Computed values

We ran HSE06 hybrid DFT on the Sn-vacancy pair (SnIn–VIn) in ZnGaInO4 [P2/m, monoclinic] (Ga and Zn ordered in rows, charge -1, spin 1/2, on the In site with 6 O at a mean 2.19 Å and the In site with 6 O at a mean 2.19 Å, about C1 symmetry, nucleus: In with 6 O at 2.11 to 2.27 Å, 3.98 Å from the atom with the most spin) (remark: the isotropic part lacks core polarization) and found that its smallest-magnitude principal value of the ¹¹⁵In hyperfine tensor is -2.70 MHz, its A(¹¹⁵In) principal value (second largest in magnitude) is -3.41 MHz and its A(¹¹⁵In) principal value (largest in magnitude) is -3.47 MHz.